formula; space group; theory; shear modulus (Hill average) [GPa]; Young's modulus (Hill average) [GPa]; highest zone-centre vibration of the computed cell [cm⁻¹]; largest spin moment on one atom [μB]; Poisson's ratio (Hill average); longitudinal speed of sound in a polycrystal [km/s]
orthorhombic TiVSn2O8; Immm; DFT-PBEsol; 101.8; 263.9; 761.0; 0.821; 0.296; 7.793